LDA run on bilayer of WSSe (Se-W-S from the bottom) on MoSSe (Se-Mo-S from the bottom) in AbA CaC stacking, sites lettered from the bottom, anions in capitals, strained to a common lattice (remark: not checked against measurements) finished: Ev vs. top-surface vacuum level = -5.872 eV, conduction-band minimum (CBM) measured from the upper-surface vacuum level = -4.994 eV
r²SCAN+rVV10 run on one Ar atom on free-standing monolayer h-BN with a triangular nine-atom hole (six B and three N) whose 9 rim atoms each carry one H finished: change in zero-point energy on going from the free gas to the transition state for passing through = 0.014 eV